PBEsol on HSE06 geometries gives an O self-interstitial neighboring a H interstitial defect in orthorhombic hafnium oxide (HfO2) (Pca21) (charge 0, spin 1/2, about C1 symmetry, nucleus: Hf with 8 O at 2.09 to 2.58 Å, 2.12 Å from the atom with the most spin) (remark: this charge is never the stable one; the electron may be partly the host's own; the isotropic part lacks core polarization) a ¹⁷⁷Hf isotropic hyperfine parameter a_iso of -10.7 MHz and a ¹⁷⁷Hf anisotropic hyperfine parameter b (A∥ = a + 2b) of 0.61 MHz.